DFT results

PBEsol+D3(BJ) gives In$_2$SbP in P$\bar{4}$m2, tetragonal (remark: doubtful: it includes the strain energy of another functional's geometry) a formation energy referenced to the F$\bar{4}$3m phases of InP and InSb of 50.80 meV per atom.